DFT results

According to HSE06 ΔSCF on r2SCAN geometries, an O atom (neighbours Ga at 1.87 Å (which has 4 O), Zn at 1.90 Å (4 O), Zn at 1.96 Å (4 O), Zn at 1.98 Å (4 O)) in amorphous multicomponent oxide with In, Ga and Zn cations in a mole ratio of 1:3:2 (defect-free, quenched sample 1) (remark: not checked against measurements; a learned potential made the glass) has a ΔE_B(O 1s) with respect to the pristine-film O average of 0.03 eV. According to r2SCAN+rVV10//rev-vdW-DF2, CCHCHCCHO_ads on rhodium (211) (remark: the same calculation in rev-vdW-DF2 missed its lab check; the slab's lower magnetic state isn't used) has a ΔE_f (vs. CH4(g), H2O(g), H2(g)) of 5.20 eV. According to r2SCAN+rVV10, single Co atom on freestanding 1H-phase WSe2 monolayer with two Se vacancies on opposite faces at nearest sites (at the transition state for passing through) has an absolute out-of-plane displacement from the sheet mid-plane of 0.00 Å, a net atomic charge of Co from Bader analysis of -0.46 e, a Co magnetic moment (Hirshfeld) of 1.19 Bohr magnetons, a net magnetic moment (spin) of 1 Bohr magnetons, a nearest-neighbor Co–W distance of 2.21 Å and an E_def of the sheet of 3.56 eV. According to r2SCAN+rVV10, the reaction Mo(MeCp)(CO)2(NO) → O* + C8H7MoNO2* (Mo(MeCp)(CO)2(NO) = dicarbonyl(methylcyclopentadienyl)(nitrosyl)molybdenum) at a full inhibitor layer of acetic acid (bound by AcOH → C2H3O2* + ½ H2; 5.6 per nm²), less one molecule per cell, on clean (100) surface of TiN (1.78 nm² cell) has a d(N–O) of the reacting pair at the TS of 1.68 Å, a d(N–Ti) of the reacting pair at the TS of 2.14 Å and a d(O–Ti) of the reacting pair at the TS of 1.77 Å. At the LAK + Boltzmann transport level, fcc Cu(100) with 7.8 nm⁻² of Ti, randomly deposited and then annealed (mean of 2 samples, 102 Å² surface cell) (remark: the same calculation in r2SCAN missed its lab check; the added atoms have clustered) shows a diffuse scattering fraction 1 - p (0 for specular scattering) of 1.016 and a slope of film resistivity versus inverse thickness per surface, thick-film limit of 11.59 μΩ cm nm. According to DD-r2SCAN, a F_O-H_i pair in monoclinic HfO2 (on the O site with 3 Hf neighbours at a mean 2.08 Å, net spin 1 μB at charge +1 and 0 μB at charge 0, in a metastable form at charge 0) (remark: one charge is never the lowest (negative U); a lower electronic state was found; such values missed their lab check) has a structural relaxation energy of the q = +1 state from the atomic positions of the q = 0 state of 0.84 eV, an electron–phonon coupling strength (Huang–Rhys factor) in charge state +1, from the geometry of charge state 0 of 23, a ħω_eff, charge state q = +1, along the +1/0 configuration coordinate of 29 meV, a structural relaxation energy of the q = 0 state from the atomic positions of the q = +1 state of 0.62 eV, an electron–phonon coupling strength (Huang–Rhys factor) in charge state 0, from the geometry of charge state +1 of 16 and a ħω_eff, charge state q = 0, along the +1/0 configuration coordinate of 28 meV. According to ωB97M-V/SMD//B3LYP-D4 with no outer waters, the displacement of 2 H2O from [Zn(H2O)6]²⁺(aq) by C2H3O3⁻(aq) to form [Zn(C2H3O3)(H2O)4]⁺(aq) (ligand, in any protonation state: glycolate) (remark: this method missed its lab check; the method's mean absolute error on like measurements is 8.1 log units) has a log K for binding at 25 °C of 5.6 and a standard Gibbs energy of reaction (Δ_rG°) at 25 °C of -32.2 kJ/mol. At the ωB97M-V//PBE0-D3(BJ) level, the gas-phase reaction Ta(tBu)Cl4 → TaCl4 + tBu shows a DH_298 (bond dissociation enthalpy) of 170.5 kJ/mol, a Δ_rG (298 K, 1 bar) of 113 kJ/mol, a Δ_rG (500 K, 1 bar) of 73 kJ/mol and a Δ_rG (700 K, 1 bar) of 35 kJ/mol. At the PBEsol + harmonic transition-state theory on rescaled r2SCAN geometries and vibrations level, carbon hopping between interstitial positions in Ni2Si (space group Pnma) (in the slowest direction, along [100]) (remark: not checked against measurements) shows a log₁₀[D(100 °C)/(m² s⁻¹)] of -24.3, a log₁₀[D(400 °C)/(m² s⁻¹)] of -16.0, a log₁₀[D(800 °C)/(m² s⁻¹)] of -12.2, a diffusion E_a (local Arrhenius slope, 400 °C) of 1.37 eV and a log10 of the diffusion pre-exponential factor D_0 (m²/s) at 400 °C of -5.7. At the r2SCAN+rVV10 level, the reaction Si-H + NH3 → Si-NH2 + H2 of one molecule with one Si-H bond in a-SiCN:H with 21 at.% H (modeled as Si46N32C26H28) (at one 1.49 Å bond picked for a low product, with the attacked Si bonded to 1 H, 2 N and 1 C, and the leaving H to 1 Si) (remark: not checked against measurements; the glass is a bond-switching model; this glass's gap and easiest reactions may be those of defects) shows an encounter complex energy relative to the infinitely separated molecule and glass of -0.41 eV. According to PBE0-D3(BJ), the gas-phase reaction SiH3Cl + H2O → SiH3(OH) + HCl has a ΔH_298K for the reaction of 11.0 kJ/mol and a ΔrS(298 K, 1 bar) of 5 J/(mol K). At the DFT (LDA) level, wurtzite AlN co-doped with 25% Mg and 25% Zr on the cation sublattice, with the dopants forming complete columns along the c axis (stress-free, Al24Mg12Zr12N48 cell, single domain) (remark: not checked against measurements) shows a C11 of 281 GPa, a C12 of 152 GPa, a C13 of 125 GPa, a C33 of 190 GPa and a C44 of 99 GPa. At the a collision-limit estimate on ωB97M(2)//PBE0-D3(BJ) level, the gas-phase reaction YCl2(NEtMe) → YCl2 + NEtMe (remark: not checked against measurements) shows an upper-limit estimate of log10(k_∞ / s⁻¹) at T = 200 °C of -20.9, an upper-limit estimate of log10(k_∞ / s⁻¹) at T = 300 °C of -13.8 and an upper-limit estimate of log10(k_∞ / s⁻¹) at T = 400 °C of -8.9. According to r2SCAN+rVV10, tricarbonyl(trimethylenemethane)ruthenium adsorbed on a full inhibitor layer of 3-hexyne (bound by hexyne + H* → C6H11*; 2.7 per nm²) on model native oxide of Mo: a-MoO3, 4.1 OH nm⁻² (1.46 nm² cell) (remark: not checked against measurements; one patch of a glass that a learned potential made) has an E_ads of the molecule (negative = bound) of -0.54 eV. According to r2SCAN ΔSCF on r2SCAN+rVV10 geometries, an N atom (in CH3N; bonded to C, and to 3 Ir of the surface) of the adsorbed product of the step NMe2* → NMe* + CH3* (earlier: NMe2 is adsorbed alone) on bare Ir(111) (coverage 0.98 per nm²) (remark: not checked against measurements; the product may have lower forms) has a core-level N 1s binding-energy shift (relative to N bonded to H and 2 C in gaseous HNMe2, after adding the adsorbate-free surface's work function) of -1.13 eV, an initial-state part of the N 1s shift (relative to N bonded to H and 2 C in gaseous HNMe2, after adding the adsorbate-free surface's work function) of 3.65 eV and a final-state (screening) part of the N 1s shift (relative to N bonded to H and 2 C in gaseous HNMe2, after adding the adsorbate-free surface's work function) of -4.78 eV. According to DFT-r2SCAN, an In atom (bonded to 5 O; 2.92 Å from the defect) at interstitial H (charge +1; as a hydroxyl; nearest metals Zn at 2.5 Å, Zn at 2.5 Å, In at 2.7 Å, In at 2.9 Å and Zn at 3.1 Å) in amorphous In-Zn oxide (In:Zn = 1:2) (remark: such values missed their lab check, which had only other elements; a learned potential made the glass; includes a lasting rearrangement of the glass; the sign means little, as η is near 1) has a ¹¹⁵In quadrupolar coupling constant C_Q of 83 MHz and an electric-field-gradient (EFG) asymmetry η of 0.96. At the r2SCAN+rVV10 level, free-standing ZrO2(111) (cubic P-43m parent phase, thickness of 5 cation layers) (with 1 HF taken up on each face per 45 Å² cell) (remark: not checked against measurements; the film left that phase as it relaxed, and what it became depends on the search) shows a slab energy in excess of the bulk crystal and free HF at 0 K, divided by the total area of both surfaces of 0.525 J m⁻² and a relative energy ΔE taking the bulk m-phase (P21/c) and isolated HF at 0 K as zero of 236.2 meV per cation. At the r2SCAN + harmonic transition-state theory level, O vacancy near the amorphous Al2O3/amorphous InGaZn4O7 interface (1.3 Å into the amorphous Al2O3 from interface 2, total charge +2, reaction: H in the O vacancy + H on a nearby anion → the vacancy + H2) (remark: one path at one site in one model; may include a change elsewhere in the stack; the reactants have a lower arrangement; only H's modes are counted; no tunnelling; not checked against measurements) shows a deuterium kinetic isotope effect (k_H/k_D) on the forward rate constant at 125 °C of 3.5 and a deuterium kinetic isotope effect (k_H/k_D) on the forward rate constant at 400 °C of 2.3. At the B2GP-PLYP-D3(BJ)//ωB97X-D3(BJ) level, the dissociation of gaseous SO(OH) into SO and OH (remark: not checked against measurements) shows a bond dissociation energy (BDE) at 0 K of 2.77 eV. At the DFT-HSE06 level, wurtzite AlN with Gd on 8.33% of the cation sites (stress-free, one quasi-random Al44Gd4N48 cell) shows a static relative permittivity ε_r normal to c at constant strain of 8.49 and an ε_zz (static, z ∥ c) at constant strain of 10.28. At the ωB97M-V//ωB97X-D3(BJ) level, gaseous CoF2(NH2)⁺ (sextet, cation of: amidodifluorocobalt) (remark: the quartet is spin-contaminated, so the true gap may differ much; a ground state's spin is unsure) shows an electronic energy of the quartet relative to the sextet of 0.11 eV. According to DFT (LDA), monoclinic HfO2, space group P21/c, doped with barium (3.12% of cation sites) and containing 1.56% compensating oxygen vacancies (clamped to the polar phase's (111) plane at -1% biaxial strain, in its own lowest orientation, one quasi-random Hf31BaO63 cell) (remark: not checked against measurements) has an energy relative to the polar orthorhombic Pca2_1 film of 50.1 meV per formula unit. At the r2SCAN with half a core hole level, an O atom (neighbours Zn at 1.96 Å (which has 4 O), Zn at 1.99 Å (4 O), In at 2.05 Å (5 O); 3.53 Å from the defect) at an O vacancy (charge 0; the missing O was bonded to 2 In and 1 Ga; nearest metals Ga at 1.5 Å, In at 1.8 Å, Zn at 3.2 Å, In at 3.3 Å and Zn at 3.4 Å) in amorphous multicomponent oxide with In, Ga and Zn cations in a mole ratio of 5:1:6 (1 eV broadening, energy scale calibrated to ZnO's measured peak) (remark: not checked against measurements; a learned potential made the glass; includes a lasting rearrangement of the glass) shows an O K-edge XANES peak height (absolute cross section, peak 1 of 5) of 0.94 Mb, a X-ray absorption cross-section σ at the 2nd of 5 O K-edge peaks of 1.02 Mb, an O K-edge NEXAFS cross section at the 3rd of 5 maxima of 0.69 Mb, an O K-edge XAS intensity at the top of peak 4 of 5 (as a cross section) of 0.49 Mb and an O K-edge XAS intensity at the top of peak 5 of 5 (as a cross section) of 0.55 Mb. According to r2SCAN+rVV10, Al_4/ML-MoS2 (ML = monolayer) (unreacted with the surface) (remark: this method missed its lab check) has an energy of the heaped or upright form less the flat-lying form of 0.62 eV.